Computed values

PBE+D3(BJ) predicts that a neutral Nb-on-W antisite in NbWSe4 [P-6m2] (24-atom cell) (remark: doubtful) has a density of states within about 0.4 eV of the Fermi energy of 0.524 states/eV per atom.
DFT-PBEsol gives carbon-site boron (site 3 of 3) in ZrTa5C6 [P-3m1] (16.7% B doping) a density of states within about 0.4 eV of the Fermi energy of 0.308 states/eV per atom.
DFT-PBEsol gives neutral molybdenum on the silicon site in MoNiSi [F-43m] (cell size N_atoms = 24) (remark: doubtful) a density of states within about 0.4 eV of the Fermi energy of 1.013 states/eV per atom, a DOS spin polarization near EF of 4.13 %, a M_tot per cell of 1.433 μB and a largest on-site spin moment of 0.124 μB.
DFT-r2SCAN gives TaWCSi [P-1] (+1.2% biaxial strain in the (001) plane, indexed on the ordered cell) a density of states within about 0.4 eV of the Fermi energy of 0.382 states/eV per atom.
WC gives BaPd2As2 [P4/mmm] a density of states within about 0.4 eV of the Fermi energy of 0.546 states/eV per atom.
DFT-r2SCAN gives copper-site platinum (site 2 of 2) in Ti3Cu2Al2 [I4mm] (25% Pt doping) a density of states within about 0.4 eV of the Fermi energy of 0.671 states/eV per atom.
DFT-r2SCAN gives tellurium-site antimony (site 2 of 4) in a sheet of ordered W0.5Mo0.5Te2 (1/24 substitution) a density of states within about 0.4 eV of the Fermi energy of 0.232 states/eV per atom.
rSCAN gives a neutral carbon interstitial defect in YSc3B8 [P6/mmm] (cell size N_atoms = 24) a density of states within about 0.4 eV of the Fermi energy of 0.268 states/eV per atom.
DFT-PBEsol predicts that MgY2 [R32] has a density of states within about 0.4 eV of the Fermi energy of 1.297 states/eV per atom.
DFT-PBE predicts that zinc-site magnesium (next to 5 Pt and 1 Zn) in Pt3Zn3Ge2 [Pm] (1/12 substitution) has a density of states within about 0.4 eV of the Fermi energy of 0.318 states/eV per atom.
vdW-DF-cx predicts that a neutral vacant silicon site (next to 5 Si and 5 W) in W2MoSi6 [C2/m] (cell size N_atoms = 27) has a density of states within about 0.4 eV of the Fermi energy of 0.354 states/eV per atom.
GFN1-xTB (tight binding) predicts that Si2CGe [Pmn21] has a density of states within about 0.4 eV of the Fermi energy of 0.063 states/eV per atom.
DFT-PBEsol predicts that Ni substituting for Pt (next to 11 Pt and 1 Ti) in TiPt8 [I4/mmm] (12.5% Ni) has a density of states within about 0.4 eV of the Fermi energy of 0.903 states/eV per atom.
DFT-PBEsol gives a neutral vacant oxygen site in CdFeO2 [R-3m] (cell size N_atoms = 28) a density of states within about 0.4 eV of the Fermi energy of 0.495 states/eV per atom, a DOS spin polarization near EF of -92.00 %, a M_tot per cell of 28.01 μB and a largest on-site spin moment of 3.774 μB.
DFT-r2SCAN gives S substituting for Cl in TiOHCl [Pmm2] (25% S) a density of states within about 0.4 eV of the Fermi energy of 0.245 states/eV per atom, a DOS spin polarization near EF of 54.09 %, a M_tot per cell of 6.394 μB and a largest on-site spin moment of 1.495 μB.
DFT-PBEsol predicts that a neutral vacant titanium site (site 1 of 4) in ordered Hf0.375Zr0.125Ti0.5Si [Pm] (cell size N_atoms = 32) has a density of states within about 0.4 eV of the Fermi energy of 0.439 states/eV per atom.